First-principles data

Within r²SCAN, a Zn-for-Fe substitution (Zn_Fe) in cubic SnFeNb₆ (No. 200) (1 in 4) (remark: doubtful) is found to have a substitution energy of -2.23 eV. Within HSE06+D3(BJ), a Te-for-I substitution (Te_I) (site 3 of 6) in trigonal MgI₂ (No. 156) (1 in 24) (remark: doubtful: it includes the strain energy of another functional's geometry) is found to have a substitution energy of 2.75 eV. Within PBEsol, the (0001) facet of hexagonal Pt₃U (No. 194) (5.0 Å film) is found to have a work function of 4.59 eV. Within DD-r2SCANH, a Mg-for-vanadium substitution (Mg_V) in monoclinic V₂Ca₃O₈ (No. 12) (1 in 8) is found to have a computed widest gap near the Fermi level of 3.922 eV, a computed gap between filled and empty levels of 3.922 eV, a net spin moment of the cell of 3 μB and a largest spin moment on one atom of 0.832 μB. Experimentally, undoped V2Ca3O8 (R3c) has an optical gap of 3.5 eV (fundamental absorption boundary, optical absorption). Within r²SCAN, Cs2InBr4Cl (I4mm) is found to have an elastic constant C44 of 1.96 GPa, an energy of mixing from Cs2InCl5 and Cs2InBr5 in the I4mm structure of 0.435 meV/atom, a Poisson's ratio (Hill average) of 0.366, a longitudinal speed of sound in a polycrystal of 1.923 km/s, a transverse speed of sound in a polycrystal of 0.884 km/s and an elastic Debye temperature of 86.25 K. Within vdW-DF3-opt2, a (110) film of MgSc3In2 (about 8 Å thick, with Ga for the outermost In) is found to have a density of states within about 0.2 eV of the Fermi level of 1.328 states/eV per atom. The (111) facet of cubic Mg₂Ca₆O (No. 225) (11.7 Å film) was studied in HISS, where its computed band gap equals 0.00 eV. CuAg2InTiSe4 (P-42m) was studied in PBEsol (remark: doubtful), where its static dielectric constant equals 11.6. The (100) facet of monoclinic Sn₃K₂Te₅ (No. 12) (13.6 Å film) was studied in MS0, where its computed band gap equals 0.37 eV. Within MACE-MPA-0 (machine-learned potential), monoclinic Bi₂Au₇CdPd₈ (No. 8) is found to have a bulk modulus of 121 GPa. Within r²SCAN, a neutral Sc-on-Zn antisite (Sc_Zn) in orthorhombic CrZnScO₄ (No. 74) (28-atom cell) is found to have a computed widest gap near the Fermi level of 2.327 eV and a computed gap between filled and empty levels of 0.000 eV. The (001) surface of LaSbO4 (C2/c) (4.1 Å film) was studied in PBEsol, where its ionization potential equals 5.62 eV.